cubic In<sub>3</sub>YN<sub>4</sub> (space group P-43m) by PET-MAD-S 1.6 (machine-learned potential) -> average volume per atom 16 A^3/atom